Computed values

Formula	Space group	System	Theory	Calculated E_gap [eV]	experiment
half-Heusler ZrNiSn	F-43m, cubic	-	DFT (PBE)	0.5	band gap = 0.66 eV (half-Heusler, single crystal, ARPES)
tetragonal KAgSe	P4/nmm, tetragonal	-	HSE06 hybrid DFT	1.4	-
RbNaMoO4	P3	-	r2SCANh	5.9	-
rhombohedral TiGeBr6	R3, rhombohedral	-	HSE06+D3	1.9	-
trigonal Ni3ZnAl2	P-3m1, trigonal	without spin polarization	r2SCAN meta-GGA	0.0	-
tetragonal Cs2MoBr6	I4/mmm, tetragonal	-	r2SCAN+rVV10	0.2	-
tetragonal LuOI	P4/nmm, tetragonal	-	HSE06 hybrid DFT	4.2	-
tetragonal LuCuSbF	P4/nmm, tetragonal	-	r2SCAN meta-GGA	0.0	-
tetragonal SrCuTeF	P4/nmm, tetragonal	-	HSE06 hybrid DFT	2.6	-
tetragonal RbCrSe	P4/nmm, tetragonal	-	HSE06 hybrid DFT	0.3	-
monoclinic Mg2FeGeO6	Cc, monoclinic	-	r2SCAN meta-GGA	0.7	-
rhombohedral NaTlO2	R-3m, rhombohedral	-	HSE06 hybrid DFT	1.8	-
La5CSb3	P63/mcm	-	r2SCAN meta-GGA	0.0	-
KTlS2	I4/mcm	-	DD-r2SCANH with spin-orbit coupling	3.0	-
AgI	Pnma	-	r2SCAN meta-GGA	1.6	AgI (wurtzite, P63mc): band gap = 2.8 eV (300 K)
monoclinic LaBe2H7	P2_1, monoclinic	-	r2SCAN meta-GGA	4.1	-
KLuCl4	P2/c	-	HSE06 hybrid DFT	6.7	-
orthorhombic CsNaO	Cmcm, orthorhombic	start: HSE06	GW (G0W0 from HSE06)	3.2	-
tetragonal Pb2SiO3Cl2	I4/m, tetragonal	-	HSE06 hybrid DFT	4.1	-
hexagonal Sc3BeSi5	P-62m, hexagonal	-	r2SCAN meta-GGA	0.0	-
cubic Tl2SnBr6	Fm-3m, cubic	-	an optimally tuned hybrid with spin-orbit coupling	3.1	-
CuSi2P3	Imm2	-	HSE06 with spin-orbit coupling	0.3	-
orthorhombic BiHgO2I	Pnma, orthorhombic	-	HSE06 hybrid DFT	2.4	-
Cs2K3AgAs2	C2221	-	DD-RSH-CAM with spin-orbit coupling	1.4	-